At the r2SCANh level, Ca2YNbO6 [R3] shows a calculated bandgap energy of 5.29 eV.

At the r²SCAN level, BaAu2Ge2 [I4/mmm] shows a V/N of 22.9 A^3/atom.